Simulation summary

| formula | case | theory | remark | initial-state O 1s core-level shift (CLS) from the mean O binding energy in the defect-free film [eV] | O 1s binding energy shift in the initial-state approximation, relative to the same atom without the defect [eV] |
|---|---|---|---|---|---|
| InGaZnO4 in the amorphous state | O atom (bonded to 2 In, 1 Ga and 1 Zn; 2.94 Å from the defect) at an O vacancy holding one H (charge -1; as H on metal; the missing O was bonded to 2 In, 1 Ga and 1 Zn; nearest metals In at 2.1 Å, Ga at 2.1 Å, Zn at 2.2 Å, In at 2.3 Å and Zn at 3.3 Å) | r2SCAN meta-GGA | not checked against measurements; a learned potential made the glass; it may ionize in a larger cell; metals trap two of the electrons, and in HSE06 such forms are almost never as stable as charge +1; without the cell's charged background, about 0.2 eV higher per unit of positive charge; with the core hole its sign may differ | 0.52 | -0.10 |